DFT results

crystal, system, theory, remark, ¹¹⁵In NQCC (C_Q) [MHz], η (EFG)
a-InGaZnO₄ at a low density of 5.24 g/cm³, "In atom (with a share of the trapped electrons; neighbours O at 2.09, 2.18, 2.19 and 2.19 Å; nearest metal In at 2.86 Å; 2.59 Å from the defect) at interstitial H (charge -1; as a hydroxyl; nearest metals In at 2.6 Å, Zn at 2.6 Å, Ga at 3.0 Å, Ga at 3.0 Å and Ga at 3.1 Å)", LAK on r2SCAN geometries, "such values missed their lab check, which had only other elements; a learned potential made the glass; metals trap two of the electrons, and in HSE06 such forms are almost never as stable as charge +1", 124, 0.08